We ran MN12-L on monoclinic Na10CuAgAs4 (No. 10) and found that its m$_h$* (harmonic average over directions) is 0.704 mₑ.